{"compound": "reaction cyclo[CCHCHCHCH]* → cyclo[CCCHCHCH]* + H* on Al-terminated Al₃Ta(110)", "method": "RPBE//rev-vdW-DF2", "remark": "not checked against measurements", "surface reaction energy ΔE, each adsorbate in its own cell [eV]": 0.86}
{"compound": "hydrogen interstitial defect in a-Ga-Zn-O, Ga/Zn = 1/2", "system": "charge -1, as a hydroxyl whose O is bonded to Ga at 1.96 Å, Zn at 2.07 Å, with the next O 2.21 Å from H", "method": "r²SCAN", "remark": "a learned potential made the glass; this method's wavenumbers just missed their lab check", "ν_O-H (harmonic) [cm^-1]": 3677, "O-H bond length [Å]": 0.970, "H Bader charge [e]": 0.60}
{"compound": "amorphous In-Ga-Zn oxide (In:Ga:Zn = 2:1:1)", "system": "O atom (bonded to 1 In, 1 Ga and 1 Zn; 2.74 Å from the defect) (the higher in coupling of 2 such) at an O vacancy (charge +2; the missing O was bonded to 1 In and 2 Ga; nearest metals In at 2.0 Å, Ga at 2.6 Å, Ga at 2.7 Å, Zn at 3.1 Å and Zn at 3.3 Å)", "method": "r²SCAN", "remark": "such values missed their lab check; a learned potential made the glass", "¹⁷O quadrupolar coupling constant C_Q [MHz]": 5.49, "η (EFG)": 0.31}
{"compound": "the reaction HCl* → Cl* + H* on Al/Ni-terminated NiAl(110) precovered with 8.5 O per nm²", "system": "0.94 nm² cell", "method": "optB88-vdW//rev-vdW-DF2", "remark": "not checked against measurements; the surface itself rearranges; the layer rearranges into a higher form than its reference, and a lower one may exist", "surface reaction energy ΔE, each adsorbate in its own cell [eV]": -0.58}